Formula, Space group, Method, Remark, Result
Ti5GeSi2, I4/mcm, DFT (r2SCAN), -, maximum atomic magnetic moment μ_max 0.44 μ_B; saturation magnetic polarisation Js 0.00 T; magnitude of the spin polarisation of the Fermi-level density of states 0.00 %; energy change from FM to the most stable non-FM ordering -17 meV per magnetic atom
pyrochlore Y2V2O7, -, DFT (r2SCAN), -, maximum atomic magnetic moment μ_max 0.83 μ_B; saturation magnetic polarisation Js 0.19 T; magnitude of the spin polarisation of the Fermi-level density of states 100 %; energy change from FM to the most stable non-FM ordering 9 meV per magnetic atom
V2InN, P63/mmc, DFT (r2SCAN), -, maximum atomic magnetic moment μ_max 1.08 μ_B; saturation magnetic polarisation Js 0.00 T; magnitude of the spin polarisation of the Fermi-level density of states 0.00 %; energy change from FM to the most stable non-FM ordering -68 meV per magnetic atom
PbO-type FeSe, -, r2SCAN+rVV10, -, maximum atomic magnetic moment μ_max 3.05 μ_B; saturation magnetic polarisation Js 0.00 T; energy change from FM to the most stable non-FM ordering -339 meV per magnetic atom
ordered ScMg0.5Hg0.5, Fm-3m, DFT (r2SCAN), the magnetic order is undecided, maximum atomic magnetic moment μ_max 0.19 μ_B; saturation magnetic polarisation Js 0.00 T; magnitude of the spin polarisation of the Fermi-level density of states 0.00 %; energy change from FM to the most stable non-FM ordering -2 meV per magnetic atom
VSb2, I4/mcm, DFT (r2SCAN), -, maximum atomic magnetic moment μ_max 2.14 μ_B; saturation magnetic polarisation Js 0.00 T; magnitude of the spin polarisation of the Fermi-level density of states 0.00 %; energy change from FM to the most stable non-FM ordering -68 meV per magnetic atom
HfFeP, Pnma, r2SCAN+rVV10, -, maximum atomic magnetic moment μ_max 2.09 μ_B; saturation magnetic polarisation Js 0.00 T; magnitude of the spin polarisation of the Fermi-level density of states 0.00 %; energy change from FM to the most stable non-FM ordering -37 meV per magnetic atom
NaMnCl4, C2/c, r2SCAN+rVV10, -, maximum atomic magnetic moment μ_max 3.61 μ_B; saturation magnetic polarisation Js 0.00 T; energy change from FM to the most stable non-FM ordering -15 meV per magnetic atom